Relaxed structures from a DFT study of the gas-phase protolysis Zr(OH)F3 + H2O → Zr(OH)2F2 + HF

They can include metastable forms and fragments. Learned potentials proposed many of the starting structures.

The reactants' complex (3 F, 3 H, 2 O and 1 Zr atoms, singlet), relaxed in ωB97X-D3(BJ):
9
pbc="F F F"
Zr -0.478 0.13 -0.112
F 0.518 -0.413 -1.685
F -1.447 -1.279 0.752
F 0.356 1.395 1.097
O -1.862 1.197 -0.884
H -2.538 1.747 -1.275
O 1.45 -1.025 0.745
H 1.963 -0.454 1.335
H 2.039 -1.297 0.027
